Calculated properties

Q: What does r2SCAN+rVV10 give for orthorhombic LuNiO3?
A: The net moment is 0.20 μB/atom.

Task: estimate the r2SCAN+rVV10 result for CuHg2InS4 (Pmn21).
Answer: bulk modulus 68 GPa